Simulation summary

SevenNet-l3i5+D3(BJ) (machine-learned potential) gives ordered Ba0.5Ca0.5PdO3 in Amm2, orthorhombic a lowest q = 0 optical phonon frequency ν_opt (minus sign if imaginary) of 98.56 cm-1. r²SCAN predicts that LiTaSe2 in P-6m2, hexagonal has a formation enthalpy of -1.07 eV per atom. DD-r²SCANH gives H5NBr2 in Imm2, orthorhombic (at p = 2 GPa) a computed Eg (direct) of 7.621 eV. r²SCAN gives FeRu3Pt4 in I4/mmm, tetragonal (remark: not the ground state; doubtful) a bulk modulus B0 of 263 GPa. GGA-PBEsol gives YGaAs2 in P-4m2 a formation enthalpy of -0.48 eV per atom. HSE predicts that ThCdNAs in R-3m, rhombohedral (uniaxial strain ∥ [11-20]: +0.75%) has a computed energy band gap of 1.06 eV. HSE12s gives Ca4Sc6O13 in I-43m, cubic an average electron effective mass of 0.56 m0. r²SCAN+D3(BJ) gives ZnHfF6 in R-3, rhombohedral (remark: doubtful) a harmonic average of the effective mass of holes over crystal directions of 2.018 m0. r²SCAN predicts that Mn2Co3Ga in Cmmm, orthorhombic has a volumetric mass density of 8.572 g cm⁻³, an average nearest-neighbor distance of 2.457 Å, a lattice parameter a of 3.996 Å, a lattice constant b of 11.99 Å, a cell length c of 2.882 Å and a mean distance between the gallium site and the 14 closest atoms of 2.629 Å. optB86b-vdW gives SrCdSi in P63/mmc, hexagonal a density of electronic states g(E) within roughly 0.2 eV on either side of the Fermi level of 0.164 states/eV per atom. r²SCAN gives PbCdSn2Se4 in C2/m, monoclinic a computed energy band gap of 0.56 eV. rev-vdW-DF2 predicts that L10 manganese aluminum ((110) biaxial strain, ε = -2.4%) has a volume per atom of 12.6 Å³/atom. PET-MAD-S 1.6 (machine-learned potential) gives PdCd in Pm-3m (on the lattice of PdIn) (remark: without LO-TO splitting) a top zone-centre optical mode of 148 cm-1. RPA@r²SCAN gives BaAl2C2 in P-3m1, trigonal a formation enthalpy of -0.15 eV per atom. PET-MAD-S 1.6+D3(BJ) (machine-learned potential) gives NaIBr6 in R-3, rhombohedral a formation enthalpy of -0.64 eV per atom. GGA-PBEsol predicts that MgRuPdIn in F-43m (-0.8% biaxial strain in the (111) plane) has a lowest q = 0 optical phonon frequency ν_opt (minus sign if imaginary) of 157.2 cm-1. HSE gives Ti2Nb3 in R-3m, rhombohedral (remark: doubtful: it includes the strain energy of another functional's geometry) a formation enthalpy of 0.06 eV per atom. In experiments on CaO (Fm-3m), the electronic permittivity is 3.27. In experiments on CaO (lime, Fm-3m), the refractive index is 1.84 (average index). r²SCAN gives calcia in P63/mmc, hexagonal a lowest q = 0 optical phonon frequency ν_opt (minus sign if imaginary) of 183.6 cm-1, a mean electronic dielectric constant ε∞ of 3.592, a directionally averaged long-wavelength refractive index of 1.895 and a linear birefringence (e-ray index minus o-ray index) of 0.034. r²SCAN gives SrZn2F6 in C2/m, monoclinic a mean electronic dielectric constant ε∞ of 2.150 and a directionally averaged long-wavelength refractive index of 1.466. GGA-PBEsol gives TiTaGe in I4/mmm a stiffness matrix element C33 of 326.9 GPa, a stiffness matrix element C44 of 56.41 GPa, a Drude plasma energy ħω_p averaged over directions of 4.101 eV, an ωp (basal plane) of 4.366 eV, a Drude plasma frequency for light polarized along c of 3.512 eV and a bulk resistivity × MFP, directional mean of 13.68 10⁻¹⁶ Ω m². HSE gives Y4Sc2WO12 in P1 a formation enthalpy of -3.45 eV per atom. GGA-PBEsol gives ZrNiGe in P-62m, hexagonal a density of electronic states g(E) within roughly 0.2 eV on either side of the Fermi level of 0.544 states/eV per atom, an isotropic shear modulus μ (Hill approximation) of 75.57 GPa, a Hill-averaged Young's modulus of 196.7 GPa, a stiffness matrix element C11 of 232.9 GPa, a stiffness matrix element C12 of 125.2 GPa and a stiffness matrix element C13 of 128.2 GPa. r²SCAN predicts that ScRh2Ni in P4/mmm, tetragonal has a ρ0λ within the basal plane of 6.822 10⁻¹⁶ Ω m² and an out-of-plane (c-axis) ρλ product of 7.507 10⁻¹⁶ Ω m². AM05 gives Mn2FeIn in F-43m (remark: not the ground state) a density of electronic states g(E) within roughly 0.2 eV on either side of the Fermi level of 0.987 states/eV per atom, an average electron speed at the Fermi level of 1.493 10⁵ m/s, a spin polarisation near the Fermi level of 31.74 % and a maximum spin magnetic moment on a single atom of 2.903 μB.